First-principles data

- ordered In0.5Al0.5P in P-4m2, (001) biaxial strain, ε = -1.5%: GFN1-xTB (tight binding) energy difference ΔE with respect to the unstrained lattice 2.971 meV atom⁻¹, mean in-plane stress (negative in compression) -1.346 GPa
- Pb2HfTiO6 in P4mm: PBEsol calculated lowest direct band-gap energy E_dir 1.923 eV
- Sr3Al2Sn2 in Immm, ε_biax = +4.5% in the (001) plane, all other strains zero: PBEsol DOS near EF (about ±0.2 eV) 0.333 states/eV per atom, energy difference ΔE with respect to the unstrained lattice 33.21 meV atom⁻¹, mean in-plane stress (negative in compression) 3.465 GPa
- RbLaMnO3 in Imm2, at 2 GPa: PBEsol magnetization M 0.5 μ_B/atom
- BaSrFeBiO6 in F-43m, at 8 GPa: PBE (remark: not the ground state; doubtful) DOS near EF (about ±0.2 eV) 0.163 states/eV per atom, spin polarization P close to the Fermi level -80.88 %
- K4Eu2SnBi4 in Cm: PBE+U volume per atom 42 Å³ per atom
- Zn2PCl in P3m1, (0001) biaxial strain, ε = +1%: PBE+D3 volume per atom 23 Å³ per atom
- YNbO4 in P21: r2SCAN mh* (harmonic average over directions) 1.774 m_e
- MnCo2Ni in Pmm2: PBE magnetization M 1.4 μ_B/atom
- MnSiCO in Cm, (001) biaxial strain, ε = +1.5%: PBE longest O bond length in the first coordination shell 1.765 angstrom, strain along the (001) plane normal -0.714 %
- MnFeCl4, sheet: PBEsol magnetization M 1.5 μ_B/atom
- ordered Sc0.5Al0.5N in Pna21, (100) biaxial strain, ε = -0.75%: LDA mh* (harmonic average over directions) 0.769 m_e
- LaCu in Pm-3m, on the lattice of LaAg: r2SCAN+rVV10 DOS near EF (about ±0.2 eV) 0.811 states/eV per atom, average Fermi velocity 5.358 10⁵ m/s
- MnFePtNi in Pmmm, (010) biaxial strain, ε = +1.6%: PBE volume per atom 13 Å³ per atom
- ordered Cd0.5Hg0.5S in P3m1, (10-10) biaxial strain, ε = +2.4%: PBEsol volume per atom 26 Å³ per atom
- NbTi3O8 in C2/m: PBE lattice constant a 9.413 angstrom, b-axis length 5.986 angstrom, length of lattice vector c 4.706 angstrom, ρ_calc 4.566 g/cm3, mean distance to the closest neighbouring atom 1.984 angstrom, β angle of the conventional unit cell 90.48 degrees